As measured, PbSe (Fm-3m) has an electron affinity of 4.2 eV. According to optB88-vdW, a sheet of lead monoselenide in Cmcm (2-layer) has an EA of 3.49 eV.

At the LAK level, a (112̄0) slab of Hg1 Se1 Te1 Zn1 in P3m1 (t_film = 8.6 Å) shows an EA of 4.15 eV.

According to PBE, a sheet of S1 Se1 W1 in R3m (1L) (remark: doubtful) has an EA of 3.20 eV.

At the HSE06@PBE level, a (100) slab of potassium aluminium tetrafluoride in I4̄m2 (t_film = 11.0 Å) shows an EA of 2.34 eV.

At the HSE06@PBE level, a sheet of In2 S1 Se1 in Cm (2-layer) (remark: doubtful) shows an EA of 3.63 eV.

In the lab, AlN (P63mc) shows an electron affinity of 1.9 eV. At the r2SCAN+rVV10 level, a (001) slab of rocksalt aluminium nitride (t_film = 6.1 Å) shows an EA of 1.37 eV.

At the PBEsol level, a (001) slab of pyrite-type CdSe₂ (t_film = 13.5 Å) shows an EA of 4.45 eV.

According to PW91, a (010) slab of Ge1 O4 Ti1 in Cmmm (t_film = 6.4 Å) has an EA of 6.10 eV.